First-principles data

Calculations on an O atom (bonded to 1 In and 2 Ga; 2.64 Å from the defect) at an O vacancy holding one H (charge +1; as H on metal; the missing O was bonded to 1 In, 1 Ga and 2 Zn; nearest metals Ga at 1.8 Å, Zn at 1.9 Å, In at 2.4 Å, Zn at 2.6 Å and Ga at 3.6 Å) in a-In–Ga–Zn–O with cation ratio In:Ga:Zn = 1:3:2 with HSE06 on r2SCAN geometries (remark: such values missed their lab check; a learned potential made the glass) yield a quadrupole coupling C_Q of ¹⁷O of 5.75 MHz.

With DFT (r2SCAN), we obtain for an O atom (bonded to 4 In; 2.96 Å from the defect) at an O vacancy holding one H (charge -1; as H on metal; the missing O was bonded to 3 In; nearest metals In at 1.5 Å, In at 2.1 Å, In at 2.4 Å, Zn at 2.4 Å and In at 3.6 Å) in In-Zn-O in the amorphous phase (In:Zn at. ratio 2:1) (remark: such values missed their lab check; a learned potential made the glass; it may ionize in a larger cell; metals trap two of the electrons, and in HSE06 such forms are almost never as stable as charge +1; includes a lasting rearrangement of the glass) a quadrupole coupling C_Q of ¹⁷O of 1.06 MHz and a field-gradient asymmetry η of 0.73.

Calculations on an O atom (bonded to 1 In and 2 Ga at 1.86 to 2.14 Å) in amorphous In-Ga oxide (In:Ga = 1:2) (defect-free, quenched sample 2) with HSE06 on r2SCAN geometries (remark: such values missed their lab check; a learned potential made the glass) yield a quadrupole coupling C_Q of ¹⁷O of 3.35 MHz.

Calculations on an O atom (neighbours Ga at 1.81 Å (which has 4 O), Ga at 1.90 Å (3 O), Ga at 2.04 Å (5 O); 2.89 Å from the defect) at an O vacancy (charge 0; the missing O was bonded to 1 In and 2 Ga; nearest metals Ga at 1.3 Å, Ga at 1.6 Å, In at 2.2 Å, In at 3.4 Å and Ga at 3.4 Å) in a-In–Ga–Zn–O with cation ratio In:Ga:Zn = 1:4:1 with HSE06 on r2SCAN geometries (remark: such values missed their lab check; a learned potential made the glass) yield a quadrupole coupling C_Q of ¹⁷O of 5.68 MHz and a field-gradient asymmetry η of 0.36.